Calculated properties

We ran DFT (r2SCAN) on SiO2 in C2/m, No. 12 and found that its c-axis hole effective mass is 5.1 m0, its mh* (∥ b) is 23 m0 and its mh* normal to the bc plane is 39 m0.